DFT results

[LDA] Cs2TiBr5I (space group I4mm): heat of formation = -1.87 eV per atom
[r2SCAN] Ga₂W₅Hf (space group P4̄m2): heat of formation = 0.02 eV per atom
[r2SCAN+D3(BJ)] Lu₄SiGe₃O₁₄ (space group R3̄m): heat of formation = -3.03 eV per atom
[TPSS] YLiSe₂ (space group P4/mmm): heat of formation = -1.74 eV per atom